Simulation summary

formula & symmetry & method & result \\
\hline
Sr$_2$BeP$_2$ & Ibam & LAK & mass per unit volume 3.47 g cm⁻³; signed distance to the hull of all other phases (positive above) -54 meV/atom \\
Ti$_5$Sn$_3$ & P6$_3$/mcm & r2SCAN meta-GGA & mass per unit volume 6.51 g cm⁻³; signed distance to the hull of all other phases (positive above) -5 meV/atom; cohesive energy 4.54 eV atom⁻¹; DOS at the Fermi level 0.67 per eV per atom \\